Computed values

| compound | space group | case | functional | remark | result |
|---|---|---|---|---|---|
| MgZn4Al2 | C2/m, monoclinic | - | DFT-PBEsol | - | B_0 74 GPa |
| BaMg2CdGa | I4mm, tetragonal | - | PET-MAD-S 1.6 (machine-learned potential) | without LO-TO splitting | highest Γ-point phonon frequency 209 cm⁻¹ |
| ordered Mg0.5Hg0.5S | R3m, rhombohedral | at 1 GPa | DFT-PBEsol | - | cell volume per atom 24 Å^3/atom |
| CdAlSiN3 | P21 | - | DFT-r2SCAN | - | electron effective mass m* 0.35 m0 |
| Ti6CO2 | P-31m, trigonal | - | DFT-PBEsol | doubtful | ρ_ph(300 K) in the ab plane 115.1 μΩ cm; phonon-limited resistivity along the c axis at room temperature 101.1 μΩ cm; electron-phonon coupling strength λ 0.806; mean free path of electrons at room temperature 1.498 nm |
| ZnAl2SnSb4 | I-42m, tetragonal | - | DFT-PBEsol | without LO-TO splitting | highest Γ-point phonon frequency 315 cm⁻¹ |
| Zr4Fe2Pt2Bi3Sb | C2, monoclinic | - | PET-OMat-S (machine-learned potential) | without LO-TO splitting | highest Γ-point phonon frequency 233 cm⁻¹ |
| Co3Pt3Ni2 | Fmmm, orthorhombic | - | PBEsol+SOC | - | magnetic moment 1.0 μ_B/atom |